Simulation summary

MACE-MPA-0 (machine-learned potential) gives RuLaBaO4 (I4mm, No. 107) an average volume per atom of 15 Å^3/atom.

DFT (LDA) predicts that Li5InO4 (C2/m) has an average volume per atom of 10 Å^3/atom.

rigid-ion Morse (force field) predicts that β-aluminum titanate ((100) biaxial strain, ε = +0.75%) (remark: doubtful: it relaxed to a cell whose proportions differ from the given one's by over 8%) has an average volume per atom of 10 Å^3/atom.

DFT-PBEsol predicts that MgCdS2 (Pmn21, No. 31) (-2.4% strain applied along the [001] axis) has an average volume per atom of 23 Å^3/atom.